First-principles data

HSE06 run on ScAgHfS4 (space group Imma), on the lattice of ScAgTiS4 finished: calculated band gap = 1.19 eV
RPA@r2SCAN run on ordered W₀.₅Mo₀.₅S₀.₅Se₁.₅ (space group P3m1) finished: energy of formation = -0.76 eV/atom